Simulation summary

formula & symmetry & system & method & remark & result \\
\hline
gaseous ZnBrI & - & name: bromoiodozinc & CCSD(T)//ωB97X-D3(BJ) & not checked against measurements & IE_ad 9.86 eV; adiabatic electron affinity 1.21 eV \\
breakdown of RuO3(OH) already adsorbed on ruthenium (0001) into RuO3* and OH* & - & - & r²SCAN+rVV10//rev-vdW-DF2 & the same calculation in rev-vdW-DF2 missed its lab check & barrier height from the adsorbed reactant to the transition state 0.18 eV \\
bixbyite In2O3 & Ia-3 & K(In) defect, 1 × 10²⁰ cm⁻³ defects in the -2 charge state on S6 indium sites, excluding phonon scattering by free carriers & HSE06 (partly with r²SCAN force constants) + T-matrix and Boltzmann transport & the same calculation in r2SCAN missed its lab check on dopants that give free carriers & average phonon-defect scattering rate at 0.5 THz due to the mass difference only 0.0062 ns⁻¹; average phonon-defect scattering rate at 1 THz due to the mass difference only 0.094 ns⁻¹; average phonon-defect scattering rate at 1.5 THz due to the mass difference only 0.46 ns⁻¹; average phonon-defect scattering rate at 2 THz due to the mass difference only 1.5 ns⁻¹; average phonon-defect scattering rate at 3 THz due to the mass difference only 13 ns⁻¹; average phonon-defect scattering rate at 4 THz due to the mass difference only 25 ns⁻¹ \\
gas-phase dissociative electron attachment e⁻ + MoO(OMe)2 → MoO(OMe)⁻ + OCH3 & - & - & CCSD(T)//ωB97X-D3(BJ) & not checked against measurements; some of this molecule's thresholds have a large triples correction; a ground state's spin is unsure & thermodynamic energy threshold E_thr at 0 K 2.98 eV \\
amorphous multicomponent oxide with In, Ga and Zn cations in a mole ratio of 1:3:6 & - & O atom (of a hydroxyl; neighbours Zn at 1.94 Å (which has 4 O), Zn at 2.03 Å (5 O), Zn at 2.07 Å (4 O); H at 1.020 Å; 1.02 Å from the defect) at interstitial H (charge +1; as a hydroxyl; nearest metals Zn at 2.2 Å, Zn at 2.4 Å, Zn at 2.4 Å, Ga at 2.6 Å and Zn at 2.8 Å), 1 eV smearing, energy calibration from the experimental ZnO peak position & LAK with a full core hole on r²SCAN geometries & such values missed their lab check; a learned potential made the glass; includes a lasting rearrangement of the glass & O K-edge onset energy (σ = 0.25 Mb) 533.80 eV; normalized first moment of the O K-edge XAS spectrum over 528–548 eV 539.61 eV; energy of the absorption maximum in the single-peaked O K-edge spectrum 539.3 eV \\
polar Pca2₁ phase of Hf0.5Zr0.5O2 with 6.25 cat.% Ti & - & epitaxially strained to the (111) plane of the polar phase at +3% biaxial strain, in its own lowest-energy orientation, single Hf15Zr15Ti2O64 SQS & r²SCAN+rVV10 & - & cell volume divided by the number of cation sites 34.42 Å3; mean in-plane stress (tensile positive) 6.7 GPa \\
Sc_Mo in free-standing monolayer 2H-MoTe2 & - & - & r²SCAN+rVV10 & not checked against measurements & E_f(q = 0), μ_Sc = μ(hcp Sc), μ_Mo = μ(bcc Mo) -0.83 eV \\
Ti(OMe)4 adsorbed on bare Mo(110) & - & coverage 0.89 per nm², intact & vdW-DF2 & - & shortest bond from adsorbate Ti to surface Mo 2.73 Å \\
acetic acid adsorbed on bare NiSi(010), in the setting Pnma, whose b is the shortest axis & - & adsorbed without dissociation, 0.89/nm² & r²SCAN+rVV10 & not checked against measurements; the thin slab distorts; the surface is metastable, as it has a lower form; at best metastable, as a reacted form is lower in r2SCAN+rVV10 & adsorption energy (negative if bound) -1.95 eV \\
pristine p(2×2)-reconstructed Ge(100) with buckled dimers & - & C atom (in C9H24HfN3; bonded to 2 H, N and C; one of 3 alike) of the adsorbed product of the step Hf(NEtMe)4 → Hf(NEtMe)3* + NEtMe*, coverage 0.78 × 10¹⁴ cm⁻² & r²SCAN on r²SCAN+rVV10 geometries & the product may have lower forms & ground-state QTAIM charge of C 0.33 e; final-state Bader charge of C, including the core-hole charge -0.77 e; ΔN_Bader of the adsorbate (core-hole state minus ground state, overestimates charge transfer) 0.26; initial-state ΔBE(C 1s) range across like atoms (max − min) 0.23 eV \\
gas-phase reaction SiMe3(Me-amd) → SiMe3 + Me-amd & - & Me-amd: N,N'-dimethylacetamidinato & PBE0-D3(BJ) & - & shortest Si-N separation between the reactant's central atom and its leaving ligand 1.779 Å; maximum Si-N distance to the leaving ligand in the reactant 2.770 Å; Wiberg-Mayer bond order to the leaving group (total) 0.81; relaxed force constant of the bond that breaks 331 N/m; Bader charge of the leaving ligand in the reactant -0.80 e; bond snapping energy (electronic, unrelaxed fragments) 422 kJ/mol \\
gas-phase reaction TiCl2(NH2)2 → TiCl(NH2)2 + Cl & - & - & a collision-limit estimate on ωB97M(2)//PBE0-D3(BJ) & not checked against measurements & upper bound on log10(k∞/s⁻¹) at 200 °C -28.7; upper bound on log10(k∞/s⁻¹) at 300 °C -20.8; upper bound on log10(k∞/s⁻¹) at 400 °C -15.2 \\
gas-phase reaction Ti(NEt2)(OMe)3 → Ti(NEt2)(OMe)2 + OMe & - & - & a collision-limit estimate on ωB97M-V//PBE0-D3(BJ) & not checked against measurements; unsure, as CCSD(T) disagrees & upper bound on log10(k∞/s⁻¹) at 200 °C -23.0; upper bound on log10(k∞/s⁻¹) at 300 °C -15.6; upper bound on log10(k∞/s⁻¹) at 400 °C -10.4 \\
RuF5* → RuF4* + F* on the Al-terminated RuAl(100) surface & - & - & RPBE//rev-vdW-DF2 & this method puts whole depositions too far uphill & ΔE of reaction with adsorbates at infinite separation -1.83 eV \\
antiparallel bilayer of MoSe2 on WSe2 in AbA AcA stacking & - & sites labeled bottom to top, uppercase for anions and lowercase for cations, strained to the same lattice parameter & rev-vdW-DF2 & not checked against measurements & potential step (top vacuum minus bottom vacuum) -20.2 mV \\
gas-phase dissociation MoCp(OH)2 → MoCp(OH) + OH & - & - & r²SCAN-D4//ωB97X-D3(BJ) & not checked against measurements; a ground state's spin is unsure & BDE(0 K) 3.73 eV \\